| compound | space group | system | theory | computed band gap [eV] |
|---|---|---|---|---|
| SnSeTe | - | sheet, two layers, parallel, Te over Sn | r²SCAN+D3(BJ) | 0.00 |
| HfTaZr2Nb2N6 | P3m1 | 1 + 1 superlattice | RPBE | 0.00 |
| lanthanum orthotantalate (LaTaO4) | C2/c | - | SCAN | 4.50 |
| Zn4SeSTe2 | P3m1 | 2 + 2 superlattice | DFT (PBE) | 0.36 |